Computed values

HSE06 gives a defect pair of Mn at the Ga position and a missing Ga atom (MnGa–VGa) in wurtzite gallium(III) nitride (space group P63mc, no. 186) (charge +2, spin 5/2, about Cs symmetry, nucleus: Ga with 4 N at 1.93 to 1.95 Å, 6.11 Å from the atom with the most spin, mean of 2 alike) (remark: a state with opposed spins is lower; the ground state is unsure) a ⁶⁹Ga quadrupolar coupling constant C_Q of 12.1 MHz, a η_Q of 0.08, a spin density integrated over the atom's Voronoi cell of -0.004 electrons, a s-orbital spin population in the atom's PAW sphere of -0.006 electrons, a PAW-sphere p spin population of the atom of -0.011 electrons and a d-orbital spin population in the atom's PAW sphere of 0.009 electrons.
PBEsol on HSE06 geometries predicts that a defect pair of Sn at the Ga position and a missing Ga atom (SnGa–VGa) in monoclinic gallium(III) oxide (charge 0, spin 1, on the Ga site with 4 O at a mean 1.84 Å and the Ga site with 4 O at a mean 1.84 Å, about C2h symmetry, nucleus: Ga with 4 O at 1.82 to 1.86 Å, 4.28 Å from the atom with the most spin, mean of 2 alike) has a ⁶⁹Ga quadrupolar coupling constant C_Q of 14.8 MHz and a spin density integrated over the atom's Voronoi cell of -0.001 electrons.